HSE06 gives an O atom (bonded to 4 La at 2.25 to 3.14 Å; 6.3 Å from the defect's centre; 4.9 Å into the amorphous La2O3 from the other interface) at an O vacancy (charge +1; spin moment 1 μB; 3.5 Å into the amorphous La2O3 from the interface) in a stack of amorphous La2O3 on an amorphous HfO2 substrate (remark: one small model of the interface) an IAO-derived net atomic charge q(O) in the ground state of -0.69 e.